Computed values

| Crystal | Symmetry | System | Method | Remark | Result |
|---|---|---|---|---|---|
| Al<sub>2</sub>O<sub>3</sub> on (0001) Al<sub>0.25</sub>Ga<sub>0.75</sub>N | - | O vacancy (charge 0; 3.6 Å into the amorphous Al2O3 from the interface at the Ga face (0001) of Al0.25Ga0.75N; nearest its centre are Al at 1.6 Å, Al at 1.7 Å and Al at 2.1 Å) in a stack | PBEsol on HSE06 geometries | atoms' shifts narrowly missed their lab check; one small model of the interface; the glass has partly ordered | defect-induced O 1s BE shift in the initial-state approximation (one atom, 3.1 Å from the defect center) 0.02 eV; defect-induced O 1s BE shift in the initial-state approximation (one atom, 3.3 Å from the defect center) 0.01 eV; defect-induced Al 2p BE shift in the initial-state approximation (one atom, 3.4 Å from the defect center) 0.04 eV |
| amorphous In-Ga oxide (In:Ga = 1:1) | - | In atom (bonded to 5 O; 3.27 Å from the defect) at interstitial H (charge -1; as H on metal; nearest metals Ga at 1.5 Å, In at 2.3 Å, Ga at 3.2 Å, In at 3.3 Å and Ga at 3.3 Å) | r²SCAN | not checked against measurements; a learned potential made the glass; usually not the lowest form at this charge; without the cell's charged background, about 0.2 eV higher per unit of positive charge; with the core hole its sign may differ | In 1s binding energy shift without final-state effects, relative to the In average in the defect-free film 0.35 eV; initial-state In 1s core-level binding energy shift relative to the same atom in the defect-free structure 0.30 eV |
| amorphous GeSe | - | reaction Ge-Ge + HF → Ge-F + H-Ge of one molecule with one Ge-Ge bond, at one 2.53 Å bond picked as typical, with the attacked Ge bonded to 2 Se and 2 Ge, and the leaving Ge to 2 Se and 2 Ge at angles of 95°, 108° and 139° to the bond | r²SCAN+rVV10 | barely checked against measurements; a learned potential made the glass; probably about 0.2 eV too low, to judge by coupled cluster on molecules | ΔE‡ (relative to the separated gas molecule and glass) 1.59 eV; activation energy E<sub>a</sub> from the lowest-energy pre-reaction state at the bond 1.87 eV |
| the aqueous cleavage of the Si-O bond of SiF3-OSiH3 (a cluster model of SiO2) by water (helped by H2SO4) | - | 3 further explicit waters, etchant at 1 mol/L, its parts already together, associative path | ωB97M-V/SMD//B3LYP-D4 | this method missed its lab check | product-complex free energy at 25 °C, referenced to the free reactants 32.8 kJ/mol |
| RuAl (CsCl-type) Σ7(321)[-111] STGB with P substituted for Ru | - | 1.0 solute atoms/nm² | PBEsol | not checked against measurements | segregation energy from the same sort of site in bulk RuAl (negative if bound) at the most stable site -1.31 eV |
| a-In-Zn-O (cation ratio In:Zn = 5:1) | - | Zn atom (bonded to 4 O; 2.57 Å from the defect) at interstitial H (charge -1; as a hydroxyl; nearest metals Zn at 2.6 Å, In at 2.6 Å, In at 2.7 Å, In at 2.8 Å and In at 2.8 Å) | LAK on r²SCAN geometries | such values missed their lab check; a learned potential made the glass; it may ionize in a larger cell; metals trap two of the electrons, and in HSE06 such forms are almost never as stable as charge +1; includes a lasting rearrangement of the glass; the sign means little, as η is near 1 | zinc-67 quadrupolar coupling C_Q -24.7 MHz |
| interstitial O near the interface of amorphous SiO2 on amorphous InGaZnO4 (model 2) | - | 1.1 Å into the amorphous SiO2 from interface 2, bonded to 1 In + 1 O at charge +1, bonded to 3 In at charge -2 | HSE06 | one site in one model; the defect moves or rebonds away from this site | net spin moment, q = -1 1 μB; minimum bond length at the O atom (O–In bond), charge state -1 2.099 Å; intrinsic atomic orbital (IAO) partial charge of O in charge state -1 -0.45 e; maximum Hirshfeld spin moment on a single atom (O), charge state -1 0.86 μB |
| GaN(000-1) with adsorbed H | - | reaction GeH4(g) + H* → GeH3* + H2(g) (exchange with a surface group; the molecule's Ge atom gives one of its own H atoms to the leaving group, and takes the surface's) at a surface N atom, 3/4 ML H, 1.05 nm² supercell | r²SCAN+rVV10 | not checked against measurements | adsorption energy before reaction (negative if bound) -0.32 eV; reaction energy after desorption of the gaseous product, relative to the separated reactants 0.06 eV; reaction energy to the adsorbed product state, referenced to the separated reactants, before desorption 0.04 eV; desorption energy E<sub>des</sub> (gaseous product) 0.02 eV |
| zircon-type HfSiO<sub>4</sub> | - | Si-on-Hf antisite adjacent to a Si-on-Hf antisite (Si<sub>Hf</sub>–Si<sub>Hf</sub>), charge +3, spin 3/2, about C1 symmetry, nucleus: Si with 4 O at 1.60 to 1.70 Å, 1.7 Å from the atom with the most spin | HSE06 | the isotropic part lacks core polarization | Fermi-contact hyperfine coupling a for silicon-29 10.9 MHz; ²⁹Si anisotropic HFCC A<sub>aniso</sub> (A∥ = A<sub>iso</sub> + 2A_aniso) -0.38 MHz |
| MgZnO<sub>2</sub> | Pmc2<sub>1</sub> | Cu-on-Mg substitution (Cu<sub>Mg</sub>), ordered alloy | G0W0 from r²SCAN + r²SCAN relaxation energies | less sure for a partly filled d or f shell; the host's gap may be too narrow; a doubtful quasiparticle; not converged with the cell's size; not checked against measurements | (0/−1) charge transition level above the VBM 5.02 eV |
| C-type Y<sub>2</sub>O<sub>3</sub> | - | Ca-on-Y substitution adjacent to a Ca-on-Y substitution (Ca<sub>Y</sub>–Ca<sub>Y</sub>), charge -1, spin 1/2, on the Y site with 6 O at a mean 2.28 Å and the Y site with 6 O at a mean 2.28 Å, about C1 symmetry, nucleus: O with 2 Y at 2.29 to 2.32 Å and 2 Ca at 2.49 to 2.63 Å, with the most spin | r²SCAN on HSE06 geometries | this charge is never the stable one; in a test radical the isotropic part was over 25% off the all-electron value | Fermi contact hyperfine coupling a<sub>iso</sub> of ¹⁷O -78.7 MHz; ¹⁷O dipolar hyperfine coupling T (A∥ = a<sub>iso</sub> + 2T) -106 MHz |
| YAl<sub>3</sub>N<sub>4</sub> | Cm | Pd-on-Al substitution (Pd<sub>Al</sub>), ordered compound, not a random alloy, Wyckoff site 2a, 4 × N at d<sub>avg</sub> = 1.95 Å | HSE06 | less sure for a partly filled d or f shell; the host's gap may be too narrow | (+3/+2) charge transition level above the VBM 0.58 eV; (+3/+2) charge transition level below the CBM 3.15 eV; (+2/0) charge transition level above the VBM 0.92 eV; (+2/0) charge transition level below the CBM 2.81 eV; (0/−1) charge transition level above the VBM 1.71 eV; (0/−1) charge transition level below the CBM 2.02 eV |